Calculated properties

formula, symmetry, system, method, remark, result
V_O near the interface of m-ZrO2 (001) over amorphous SiO2, -, "depth 0.8 Å into m-ZrO2 measured from interface 2, 2 Zr neighbours", DFT-HSE06, one site in one model; this method missed its lab check, "unrelaxed (vertical) level for charge -1→0, measured up from the VBM of monoclinic ZrO2 4.15 eV; energy gained by relaxing the defect in charge state 0 from the geometry of charge state -1 0.92 eV; total mass-weighted displacement, 0/-1 2.7 amu^½ Å"
initially clean Cu(111) surface with N at a coverage of 6.1 × 10¹⁴ cm⁻², -, "recoil ejection of N from the surface, one trajectory with 6.124 eV imparted along the outward normal to N lying 0.16 Å below the uppermost atom and held to the surface by 4 N-Cu bonds, 0.66 nm² surface cell at 0 K", r2SCAN molecular dynamics, -, normal kinetic energy of the N atom at 86.74 fs 0.35 eV; normal kinetic energy of the N atom at 109.2 fs 0.31 eV
a-HfO2 on a-In3GaZn2O8, -, Hf atom (bonded to 6 O at 2.00 to 2.27 Å; 3.1 Å from the defect's centre; 4.4 Å into the amorphous HfO2 from the interface) at an O vacancy (charge +2; 5.5 Å into the amorphous HfO2 from the interface) in a stack, PBEsol ΔSCF on HSE06 geometries, atoms' shifts narrowly missed their lab check; one small model of the interface; includes a wider rearrangement of the stack; atoms move off their sites; the frozen core made Hf's shifts 21% too large in test molecules; not converged with the cell's size, "ΔEB(Hf 4f) relative to the same atom in the defect-free system 0.63 eV; Hf 4f ΔBE, initial-state part (with defect minus without, same atom) 0.66 eV"
ordinary Al–O bond near the interface between the Al2O3 film and the GaN(0001) surface, -, "1.1 Å into the amorphous Al2O3 from interface 2, the N face, (000-1), of GaN against Al2O3, total charge 0, reaction: Al-O + H2 → Al-H + H-O", HISS + transition-state theory with a kT/h prefactor, one path at one site in one model; not checked against measurements, "base-10 logarithm of the zero-point-corrected forward rate in s⁻¹ at 125 °C -9.2; base-10 logarithm of the zero-point-corrected forward rate in s⁻¹ at 400 °C 0.1; log10(k_reverse [s⁻¹]) at 125 °C, incl. ZPE 8.3; log10(k_reverse [s⁻¹]) at 400 °C, incl. ZPE 10.4"
quartz (silica), P3221, "complex formed by an O self-interstitial and Hf incorporated on the Si sublattice (O_i–Hf_Si), lowest formation energy configuration for each q", DFT-r2SCAN, not checked against measurements, "relaxation volume of the defect with charge 0 28.3 Å³; formation energy sensitivity to equibiaxial tensile strain in the (001) plane for the defect with charge 0, ∂E_form/∂ε -100 meV/%; lowest slope of formation energy vs. tensile strain among defect orientations, uniaxial stress along [100], charge 0 -65 meV/%; maximum ∂E_form/∂ε over orientations, uniaxial tension along [100] with lateral relaxation, charge state 0 -11 meV/%"
short-circuited TiN(111)/Pca2_1-Hf0.5Zr0.5O2(001)/TiN(111) heterostructure with each electrode terminated by its Ti plane, -, "8 cation planes thick, ordered alloy, rock-salt TiN strained to fit the film, abrupt single-domain model, polarization counted from cubic fluorite, polarized from bottom to top, with one added O atom between cation planes 4 and 5 from the bottom, one per 79 Å², neutral cell, planes counted from the interface that the polarization points away from", r2SCAN+rVV10, not checked against measurements; the added atom left the layer that it was put in; the film became distorted at an interface, out-of-plane polar displacement of cations relative to anions in cation layer 2 0.26 Å; out-of-plane polar displacement of cations relative to anions in cation layer 3 0.27 Å; out-of-plane polar displacement of cations relative to anions in cation layer 4 0.27 Å; out-of-plane polar displacement of cations relative to anions in cation layer 5 0.28 Å; out-of-plane polar displacement of cations relative to anions in cation layer 6 0.28 Å; out-of-plane polar displacement of cations relative to anions in cation layer 7 0.17 Å
HfF4 surface with (-111) orientation, -, "reaction Hf* + 4 F* + 3 Hacac(g) → Hf vacancy + HfF(acac)3(g) + 3 HF(g) at a top Hf atom (originally bonded to 6 F), periodic surface cell, 1.78 nm² in area", rev-vdW-DF2//r2SCAN+rVV10, r2SCAN+rVV10 missed its lab check on which materials etch, net reaction energy per atom removed 2.36 eV
"zinc-blende ZnS(110) at full H2S coverage (one per top Zn), one third dissociatively adsorbed as SH and H", -, "reaction S-H* + WF6 → S-WF5* + HF (first ligand exchange), slab model with a 1.22 nm² lateral cell", r2SCAN+rVV10, the reference surface relaxed to a lower form, d(H–F) at the TS (bond formed) 1.14 Å; d(W–S) at the TS (bond formed) 2.50 Å; transition-state interatomic distance of the S–H bond broken in the reaction 1.61 Å; transition-state interatomic distance of the W–F bond broken in the reaction 2.20 Å; lower bound on the magnitude of the imaginary frequency at the transition state 410 1/cm
monoclinic HfO2(001) on amorphous SiO2, -, O atom (bonded to 3 Hf at 2.01 to 2.09 Å; 2.4 Å from the defect's centre; 3.3 Å into the monoclinic HfO2 from the interface) at an O vacancy (charge 0; 2.5 Å into the monoclinic HfO2 from the interface) in a stack, PBEsol ΔSCF on HSE06 geometries, atoms' shifts narrowly missed their lab check; one small model of the interface, O 1s core-level shift relative to the mean binding energy inside the defect-free monoclinic HfO2 -0.20 eV; initial-state O 1s binding-energy shift with respect to the mean peak position inside the monoclinic HfO2 without the defect -0.17 eV; final-state (screening) contribution to the O 1s binding-energy shift with respect to the mean peak position inside the monoclinic HfO2 without the defect -0.03 eV
"Br/Si(111), coverage 2.6 Br nm⁻², adsorbed on the clean 2×2 adatom/rest-atom reconstruction", -, "removal of one surface atom as SiBr2(g), periodic surface cell, 1.53 nm² in area", RPBE//r2SCAN+rVV10, not checked against measurements; an upper bound, "energy required for removal at the least strongly held site found, any ligands being taken from the surface 3.27 eV"
quartz-type germania, -, "Ni interstitial defect (Ni_i), at the energy minimum of the migration path", DFT-PBEsol, a rival form or path lies close; not checked against measurements, "V_rel (q = +2, EF = VBM) 4.5 Å³; relaxation volume in charge state +2 with the Fermi level at the conduction band minimum 14.4 Å³"
Si–N bond scission by aqueous HF/H3PO4 in the SiN_x model cluster Si(NHSiH3)(NH2)2-NH2, -, "associative reaction path, 1 M etchant as a preformed complex, 3 added explicit waters", PBE0-D3(BJ)/SMD//B3LYP-D4, this method missed its lab check, "Gibbs free energy of TS4 (Si–O cleavage and H transfer) relative to the separated reactants at 25 °C -26.1 kJ/mol; ΔG for forming the fourth intermediate, an adduct, from the isolated reactants at 25 °C -93.5 kJ/mol; relative Gibbs energy of transition state 5 (Si–N scission, 25 °C, separated reactants = 0) -52.7 kJ/mol; ΔG of the product complex vs. separated reactants (25 °C) -130.3 kJ/mol"
monoclinic hafnia, P21/c, "vanadium incorporated on the Hf sublattice, charge -1, spin 1, about C1 symmetry, nucleus: Hf with 7 O at 2.04 to 2.25 Å, 3.4 Å from the atom with the most spin", PBEsol on HSE06 geometries, -, ∫(ρ↑ − ρ↓) dV over the atom's Voronoi cell 0.002 electrons
"single Nb adatom on Ru(0001), with a quarter layer of O in hcp hollows (2×2)", -, surface reactions not excluded, r2SCAN+rVV10, "this method missed its lab check; it reacts with the surface, and a lower structure may well be missing; the slab's magnetism may be an artefact", "−E_ads, relative to the free atom (positive for stable adsorption) 7.26 eV"
cubic scandia, -, "interstitial Pt diffusion, path: the lowest for long-range travel, charge +2", DFT-HSE06, a rival form or path lies close; not checked against measurements, "ΔVm (> 0 if the migration barrier rises under compression) 6.0 Å³; strain derivative of the migration barrier for biaxial strain in the (001) plane (tensile positive), minimum over orientations -160 meV/%; biaxial strain sensitivity of the activation energy for migration, (001) plane, tension positive, signed maximum over orientations -32 meV/%; lower limit over orientations of the slope of hopping barrier versus tensile strain, uniaxial loading along [110] -111 meV/%; maximum strain derivative of the migration barrier over orientations, uniaxial stress along [110] (tensile strain positive) 81 meV/%"
Hf_Ni in a-Ni50Ta50, -, averaged over the different sites, PBEsol on r2SCAN geometries, not checked against measurements; a learned potential made the glass; some hops differ from the host atom's; only 2 sites gave a value; sites were chosen for an easy hop of the host's atom, "vacancy binding energy, Eb, with a neighbouring Ni vacancy (positive if attractive) 0.32 eV"
"Ge(100)-(2×1), with one H on each dimer atom", -, "etch step (*Ge)Ge(OH)3 + HF(g) → *GeH + GeF(OH)3(g) (HF breaking the last Ge-Ge back bond; once the site has reacted with 2 H2O), 1.28 nm² cell", HSE06-D3(BJ)//r2SCAN+rVV10, r2SCAN+rVV10 missed its lab check on barriers; may include the relief of strain in an etched pit, reverse barrier from the adsorbed products 1.88 eV
gaseous SiCl3(Me-amd), -, "name: trichloro(N,N'-dimethylacetamidinato)silane", G0W0@ωB97X-D3(BJ)//ωB97X-D3(BJ), -, "ionisation energy of occupied level 13, counted from the highest, degenerate levels grouped 15.3 eV; ionisation energy of occupied level 14, counted from the highest, degenerate levels grouped 15.5 eV; ionisation energy of occupied level 15, counted from the highest, degenerate levels grouped 16.2 eV; ionisation energy of occupied level 16, counted from the highest, degenerate levels grouped 16.7 eV; ionisation energy of occupied level 17, counted from the highest, degenerate levels grouped 17.5 eV; ionisation energy of occupied level 18, counted from the highest, degenerate levels grouped 17.7 eV"
O2 on unpassivated InAs(110), -, "molecular adsorbate, areal density 0.64 nm⁻²", r2SCAN+rVV10, a bond of the surface opens, net atoms-in-molecules (Bader) charge on the adsorbate -1.34 e; vacuum level shift upon adsorption 0.03 eV; adsorbate spin magnetic moment from Hirshfeld partitioning (absolute value) 0.00 μB
zinc-blende gallium arsenide, F-43m, "complex formed by a Ga vacancy and Si incorporated on the As sublattice (V_Ga–Si_As), lowest formation energy configuration for each q", DFT-HSE06, the pair may not be bound; a charge isn't stable at this strain, "charge transition level ε(-2/-3) relative to the VBM at +2% biaxial strain in the (001) plane, most favorable defect orientation 1.020 eV"
the reaction Al(hfac)(CH3)* → Al(CH3)* + hfac* on Rh(100), -, hfac: hexafluoroacetylacetonate, harmonic transition-state theory on RPBE//rev-vdW-DF2, -, "decadic logarithm of the forward rate coefficient in s⁻¹ at 200 °C 3.7; decadic logarithm of the forward rate coefficient in s⁻¹ at 300 °C 5.4; decadic logarithm of the forward rate coefficient in s⁻¹ at 400 °C 6.6; log10 of the reverse rate constant in s⁻¹ at 300 °C, per site at unit coverages 7.9"
Bi monomer on Ag(100), -, -, DFT-PBEsol, the same calculation in r2SCAN+rVV10 missed its lab check on barriers, "surface migration energy by the hopping mechanism, easiest direction 0.684 eV; E_exch, barrier for swapping with a top-layer atom 0.780 eV"
the reaction Ni(CH2CHCH2)(Cp)* → Ni(CH2CHCH)(Cp)* + H* on Ni/Si-terminated NiSi(111) precovered with 3.5 CH3 per nm², -, 1.16 nm² cell, optB88-vdW//rev-vdW-DF2, "the same calculation in rev-vdW-DF2 missed its lab check on clean surfaces' barriers; the layer rearranges into a higher form than its reference, and a lower one may exist; DFT didn't follow the whole path", ETS relative to the gas-phase reactant -0.38 eV
oxidation of the Ge-Ge bond in the SiGe cluster model GeH(GeH3)(SiH3)-GeH3 by aqueous H2O2, -, "oxidation by a one-step mechanism, 1 mol dm⁻³ etchant, 3 explicit water molecules added", r2SCAN-D4/SMD//B3LYP-D4, this method missed its lab check, "Gibbs energy of the transition state relative to the separated reactants (2 Ge-O bonds form, Ge-Ge breaks and O-O breaks, 25 °C) 137.0 kJ/mol"
glassy WO3, -, "reaction W-O + NH3 → W-NH2 + H-O of one molecule with one W-O bond, W–O bond length 1.7 Å (typical site), attacked W coordination 5 O, leaving O coordination 1 W", transition-state theory on r2SCAN+rVV10, "not checked against measurements; a learned potential made the glass; its cells are open ones, with large voids; the attacked bond doesn't fully break; no tunnelling or back reaction", "log₁₀(k0/s⁻¹) at 25 °C, with the zero-point term absorbed into the prefactor k0 16.2; log₁₀(k0/s⁻¹) at 400 °C, with the zero-point term absorbed into the prefactor k0 14.7; log₁₀(k0/s⁻¹) at 900 °C, with the zero-point term absorbed into the prefactor k0 14.3"
reaction SiH4* + F* → SiH3* + HF* on Si-terminated PtSi(011) (axes b < a < c) precovered with 5.1 F per nm², -, slab area 1.58 × 10⁻¹⁴ cm² per cell, RPBE//rev-vdW-DF2, "the barrier may be too high, as the path starts above the reactants' lowest state", "Ea of the reverse step, with the products adsorbed apart as the reference 1.70 eV; ΔEa,app (covered − clean), with gas-phase reference states 1.46 eV"
the gas-phase ion-pair formation e⁻ + Te(NMe2)2 → Te(NMe2)⁻ + NMe2⁺ (rearranged) + e⁻, -, -, ωB97M-V//ωB97X-D3(BJ), not checked against measurements, thermodynamic threshold energy at 0 K 5.87 eV
"In-Ga-Zn oxide (amorphous, 2:1:2 metal atomic ratio)", -, "Zn atom (bonded to 5 O; to 4 O without the defect; 2.52 Å from the defect) at interstitial H (charge +1; as a hydroxyl; nearest metals Zn at 2.4 Å, Zn at 2.5 Å, Zn at 2.5 Å, In at 2.6 Å and In at 3.0 Å)", DFT-r2SCAN, "not checked against measurements; a learned potential made the glass; includes a lasting rearrangement of the glass; without the cell's charged background, about 0.2 eV higher per unit of positive charge; with the core hole its sign may differ", initial-state zinc 1s core-electron binding energy minus its mean value in the film without defects -0.03 eV; change in the atom's initial-state Zn 1s binding energy on introducing the defect -0.29 eV
wurtzite zinc oxide, P63mc, "complex formed by S incorporated on the O sublattice and Cu incorporated on the Zn sublattice (S_O–Cu_Zn), charge +1, spin 1, about Cs symmetry, nucleus: O with 4 Zn at 1.95 to 1.98 Å, 5.34 Å from the atom with the most spin, mean of 2 alike", DD-PBE0 on HSE06 geometries, -, "Fermi contact hyperfine coupling a_iso of ¹⁷O -2.84 MHz; axial component of the ¹⁷O hyperfine tensor, (A∥ − A_iso)/2 -1.94 MHz; ¹⁷O quadrupole coupling constant -0.58 MHz; ∫(ρ↑ − ρ↓) dV over the atom's Voronoi cell 0.022 electrons"
one adsorbed Sb atom on the bare (110) surface of InP, -, -, transition-state theory on rev-vdW-DF2 with r2SCAN+rVV10's prefactor, the same calculation in r2SCAN+rVV10 missed its lab check on barriers, site-to-site jump frequency per path along the second-easiest direction at 25 °C 1.2e-05 s⁻¹; site-to-site jump frequency per path along the second-easiest direction at 100 °C 0.039 s⁻¹; site-to-site jump frequency per path along the second-easiest direction at 250 °C 380 s⁻¹; site-to-site jump frequency per path along the second-easiest direction at 400 °C 62000 s⁻¹
β-Si3N4 (0001) facet functionalized with NH2 at 6.0/nm² and NH at 6.0/nm², -, "Cl atom (in Cl2H3N2Si; bonded to Si; one of 2 alike) of the adsorbed product of the step N-SiCl3* + N2H4 → N-SiCl2(NHNH2)* + HCl (earlier: SiCl4 binds at N-H and loses Cl as HCl), 0.67 nm⁻² coverage", r2SCAN ΔSCF on r2SCAN+rVV10 geometries, not checked against measurements; the product may have lower forms, Cl 2p3/2 binding energy shift relative to Cl bonded to Si in gas-phase SiCl4 -2.49 eV; ΔBE_initial(Cl 2p3/2) vs. Cl bonded to Si in SiCl4(g) -1.49 eV; final-state component ΔE_final of the Cl 2p3/2 shift from Cl bonded to Si in SiCl4 gas -1.00 eV
the reaction CH2CH(CH2)O* + O* → CH2CH(CH)O* + OH* on Pt(111), -, -, r2SCAN+rVV10//rev-vdW-DF2, the same calculation in rev-vdW-DF2 missed its lab check, activation barrier with respect to the separately adsorbed reactants 1.49 eV